Compound & Case & Theory & Remark & Result \\
\hline
CH2C(C)CC on Ru(0001) & - & optB88-vdW//rev-vdW-DF2 & the same calculation in rev-vdW-DF2 missed its lab check & E_form using CH4 gas and H2 gas as references 5.94 eV \\
SiCl on Mo(111) & - & optB88-vdW//rev-vdW-DF2 & the same calculation in rev-vdW-DF2 missed its lab check & formation energy relative to SiH4(g), HCl(g) and H2(g) -2.59 eV \\
(N2)_i in low-density a-InGaZnO4 (ρ = 5.53 g cm⁻³) & at a site beside a void where it rests at charge 0 as an N2 molecule, with N bonded to no metal, and N bonded to no metal, Fermi level at the conduction band minimum, against N2 gas & DD-PBE0 & a learned potential made the glass; not checked against measurements; without dispersion; one site in one model & formation energy at charge 0 0.06 eV \\